Within LDA, a Pb_Al center in Sc₂InAlO₆ (scandium indium aluminum oxide) (R3, No. 146) (substituted fraction x = 1/4) (remark: doubtful: it includes the strain energy of another functional's geometry) is found to have a substitution energy E_sub of 6.8 eV. A (112̄0) slab of GaAlP₂ (gallium aluminum phosphide) (P3m1, No. 156) (slab thickness = 11.5 Å) was studied in revPBE, where its IP equals 5.5 eV. a MgCdSSe(112̄0) slab (P3m1, No. 156) (slab thickness = 8.3 Å) was studied in PBE, where its calculated minimum direct energy gap equals 2.336 eV. Hf₂ZrS₆ (hafnium zirconium sulfide) (C2/m, No. 12) was studied in vdW-DF-C09, where its mh* (harmonic average over directions) equals 0.578 m0. A two-dimensional structure of GeSb₂Te₄ (GST124) (R3m, No. 160) (layer count 1) was studied in rev-vdW-DF2, where its energy of cleavage equals 0.4 J/m2. A S_Se⁰ center in ZrTiS₂Se₂ (P3̄m1, No. 164) (supercell of 24 atoms) was studied in LDA (remark: doubtful), where its density of states within about 0.4 eV of the Fermi energy equals 0.285 states/eV per atom. Within LDA, a neutral Nb-on-W antisite in NbWSe4 (P-6m2) (24-atom cell) (remark: doubtful) is found to have a density of states within about 0.4 eV of the Fermi energy of 0.530 states/eV per atom. A Si_Ge⁰ center (4-fold site) in Ge₂SiN₄ (R3m, No. 160) (supercell of 28 atoms) was studied in HSE06@PBE, where its calculated largest gap near EF equals 3.006 eV and its calculated energy gap between occupied and unoccupied states equals 3.006 eV. A (112̄0) slab of CoCu intermetallic (P6̄m2, No. 187) (slab thickness = 5.0 Å) was studied in PBE, where its net spin moment equals 0.9 μ_B/atom. Within PBEsol, the (010) surface of AlIn5As6 (Cm) (6.4 Å film) is found to have a calculated Eg of 0.5 eV. A (100) slab of NaZnSb (sodium zinc antimonide) (P4/nmm, No. 129) (slab thickness = 6.7 Å) was studied in PBE, where its mean NN distance equals 2.839 Å, its geometric slab thickness excluding atomic radii equals 4.971 Å and its minimum distance between any two atoms equals 2.620 Å. TiNb3C2N2 (P-6m2) was studied in PET-OMat-S (machine-learned potential), where its minimum optical phonon frequency ω_min at the Γ point (imaginary modes negative) equals 94.73 cm^-1. Within PBE, Ta₅AuS (tantalum gold sulfide) (F4̄3m, No. 216) is found to have a density of states within about 0.4 eV of the Fermi energy of 0.578 states/eV per atom. Within PBE+D3(BJ), In₂Ga₂S₃Te (Cm, No. 8) is found to have a mh* (harmonic average over directions) of 0.330 m0. Mn₄Sb₃As (P6̄m2, No. 187) was studied in PBE (remark: doubtful: the cell and its end members may not have kept one structure), where its mixing enthalpy with respect to P63/mmc MnSb and P63/mmc MnAs equals 30.10 meV atom⁻¹. Within PBE+U, a (010) slab of TiSiO₄ (titanium orthosilicate) (Cmmm, No. 65) (slab thickness = 9.4 Å) is found to have an IP of 7.2 eV.